BaMg2AgZn [I4mm], gold atom occupying a silver lattice site, site fraction 1/9 by vdW-DF2 -> density of states within about 0.4 eV of the Fermi level 0.642 states/eV per atom
Y2AgNi3Ge4 [C222], zinc atom occupying a germanium lattice site (site 2 of 3), site fraction 1/12 by LDA -> density of states within about 0.4 eV of the Fermi level 0.496 states/eV per atom
Cu2Al3 [P-3m1] by HSE06 -> density of states within about 0.4 eV of the Fermi level 0.218 states/eV per atom
LaYAl2 [Fm-3m] by LDA -> density of states within about 0.4 eV of the Fermi level 0.478 states/eV per atom
LaPtSn2 [P2_1/m], bismuth atom occupying a tin lattice site (site 1 of 3), site fraction 1/16 by r²SCAN -> density of states within about 0.4 eV of the Fermi level 0.340 states/eV per atom
Ta2Se, 2D sheet by r²SCAN+SOC -> density of states within about 0.4 eV of the Fermi level 0.558 states/eV per atom
TiTaSn4 [I4/mcm], zirconium atom occupying a tantalum lattice site, site fraction 1/4 by HSE06 -> density of states within about 0.4 eV of the Fermi level 0.468 states/eV per atom
Sc8P3S4 [C2/m] by r²SCAN -> density of states within about 0.4 eV of the Fermi level 0.400 states/eV per atom